cubic RhAl (rhodium aluminide) (space group No. 221), vacancy-mediated migration of titanium, substitutional on the Al site, paired with V_Al by optB86b-vdW on r²SCAN geometries (remark: not checked against measurements) => impurity–vacancy binding energy (positive if attractive) 0.08 eV
bare (0001)-oriented cobalt surface, surface Co atom (bonded to H and 9 Co, and to C of the adsorbate; level with the adsorbate-free surface's top heavy atom) beside the adsorbed product of the step NMe2* → MeN=CH2* + H* (earlier: NMe2 is adsorbed alone), areal coverage of 1.19 per square nanometer by PBEsol ΔSCF on r²SCAN+rVV10 geometries (remark: its lab check passed, but had no case like this; its calibration, in a metal, may not carry over; the product may have lower forms; about the mean of a spin-split line) => Co 2p3/2 core-level binding energy (CLBE, Fermi-level reference, aligned to one measured peak) 778.26 eV
Pt on Ni's site in amorphous Ni60Nb40, mean over sites by RPBE on r²SCAN geometries (remark: not checked against measurements; a learned potential made the glass; only 2 sites gave a value) => substitution energy relative to bulk Pt and bulk Ni -0.52 eV
zinc-blende GaAs (space group F-43m), N on As's site next to S on As's site, charge 0, spin 1/2, about Cs symmetry, nucleus: Ga with 4 As at 2.45 to 2.47 Å, 7.57 Å from the atom with the most spin by hybrid DFT (HSE06) (remark: this charge is never the stable one; probably depends on the cell's size) => spin density integrated over the atom's Voronoi cell 0.012 electrons, s-orbital spin population in the atom's PAW sphere 0.006 electrons, p-projected spin magnetization within the atom's PAW sphere 0.004 electrons, Nd↑ − Nd↓ in the atom's PAW sphere 0.001 electrons
Pt4 cluster on Rh(111), adsorption only, no surface reaction by r²SCAN+rVV10 (remark: this method missed its lab check; a larger cell may hold a lower, longer shape; the program warned about an electronic state; the slab's magnetism may be an artefact) => heaped or upright minus flat-lying energy difference 1.09 eV
gaseous SiBr, name: bromosilylidyne radical by binary-encounter-Bethe (BEB) theory on Hartree-Fock orbitals with an ωB97M-V threshold (remark: this method missed its lab check) => total electron ionization (EI) cross-section maximum 8.18 Å²
reaction Si(SiH3)2F-SiH3 + NH2O⁻ (Si-Si cleavage, aqueous, Si cluster model), explicit solvation by 3 further H2O, 1 mol dm⁻³ etchant, by an associative mechanism by r²SCAN-D4/SMD//B3LYP-D4 (remark: this method missed its lab check) => relative Gibbs energy of the post-reaction complex (25 °C, separated reactants as zero) -110.8 kJ/mol
OH-terminated α-cristobalite SiO2(101) bearing 4.9 single Si–OH groups per square nanometer, Cl atom (in ClH2NOV; bonded to V) of the adsorbed product of the step O-VOCl2* + NH3 → O-VOCl(NH2)* + HCl (earlier: VOCl3 binds at O-H and loses Cl as HCl), areal coverage of 0.61 per square nanometer by r²SCAN+rVV10 (remark: the product may have lower forms) => r(Cl-V) 2.16 Å, height z (z = 0 at the top heavy atom of the adsorbate-free surface) 3.3 Å
MoI4 adsorbed on Mo(110) precovered with 10.7 O per nm², 1.12 nm² cell by optB88-vdW//rev-vdW-DF2 (remark: the same calculation in rev-vdW-DF2 missed its lab check on clean surfaces; the layer rearranges into a higher form than its reference, and a lower one may exist; it may split as it lands; the layer has a lower arrangement that the search missed) => adsorption energy ΔE_ads (exothermic negative) -3.28 eV
HCl-mediated Al–As bond scission in the AlAs model cluster AlCl2(H2O)-AsH2 in water, explicit solvation by 3 extra waters, 1 molar etchant in preassociated form, bond from metal to entering group formed first by PBE0-D3(BJ)/SMD//B3LYP-D4 (remark: this method missed its lab check; the change with temperature is unreliable; the metal has fewer neighbors than in many solids, so may react far more easily than its film; the metal may hold too few waters; ωB97M-V's barriers on metals are below measured ones) => lg(k/s⁻¹) per bond from Eyring theory at 80 °C and c(preassociated etchant) = 1 mol/L 6.0
wet-etch step in which aqueous HF cleaves the Si-H bond on silicon (modeled as the cluster Si(SiH3)3-H), explicit solvation by 2 further H2O, 1 mol dm⁻³ etchant, by an associative mechanism by LC-ωPBE-D3(BJ)/SMD//B3LYP-D4 (remark: this method missed its lab check) => G(reactant complex) − G(separated reactants) at 25 °C 29.8 kJ/mol, Gibbs energy of the addition intermediate at 25 °C measured from the isolated reactants 124.0 kJ/mol, G(TS2) − G(separated reactants) for Si–H cleavage with 2 H transfers at 25 °C 141.6 kJ/mol, relative Gibbs energy of the post-reaction complex (25 °C, separated reactants as zero) -16.6 kJ/mol
lone Fe adatom on the H-terminated 4H-SiC(0001) surface, one H per top-layer Si by r²SCAN+rVV10 (remark: this method missed its lab check on metal adatoms) => energy change on adsorbing an isolated atom on the surface (negative if bound) -1.836 eV
reaction of gaseous Pt(CH3)2(cod) with SiCl4 to give Pt(CH3)(cod)Cl and SiCl3CH3, cod: 1,5-cyclooctadiene by PBE0-D3(BJ)//ωB97X-D3(BJ) (remark: not checked against measurements) => ΔH_rxn at 298 K -55.2 kJ/mol
Si(110), with one H on each top Si atom, etch step (*Si)(*SiH)2Si(OCH3) + H2O(g) → (*Si)(*SiH)Si(OCH3)(OH) + *SiH2 (H2O breaking the Si-Si chain bond), 1.25 nm² cell by HSE06-D3(BJ)//r²SCAN+rVV10 with a CCSD(T) cluster correction (remark: r2SCAN+rVV10 missed its lab check on barriers) => forward barrier from the adsorbed state 2.41 eV, transition-state energy minus the sum of the isolated reactant energies 2.23 eV, reverse barrier 1.90 eV, overall energy barrier (largest rise from any state to a later one) 2.41 eV
a-In–Ga–Zn–O with cation ratio In:Ga:Zn = 1:2:1, O atom (bonded to 1 In, 1 Ga and 1 Zn; 3.05 Å from the defect) at interstitial H (charge -1; as a hydroxyl; nearest metals Ga at 2.2 Å, Zn at 2.4 Å, Zn at 2.5 Å, Ga at 2.5 Å and Zn at 2.6 Å) by LAK on r²SCAN geometries (remark: such values missed their lab check; a learned potential made the glass; metals trap two of the electrons, and in HSE06 such forms are almost never as stable as charge +1; includes a lasting rearrangement of the glass) => C_Q (e²qQ/h) of ¹⁷O 5.23 MHz
amorphous In-Ga-Zn oxide (In:Ga:Zn = 1:1:2), In atom (neighbours O at 2.08, 2.08, 2.21, 2.24, 2.32 and 2.45 Å; nearest metal Zn at 2.96 Å; 7.18 Å from the defect) at an O vacancy holding one H (charge 0; as H on metal; the missing O was bonded to 2 Ga and 1 Zn; nearest metals Ga at 1.5 Å, Zn at 2.0 Å, In at 3.0 Å, Zn at 3.2 Å and Zn at 3.3 Å) by DFT (r2SCAN) (remark: a learned potential made the glass; this form is never the stable one in HSE06) => s-orbital spin population in the atom's PAW sphere 0.002 electrons, p-projected spin density integrated over the atomic PAW sphere 0.002 electrons, d component of the site-projected spin magnetisation (PAW sphere) 0.001 electrons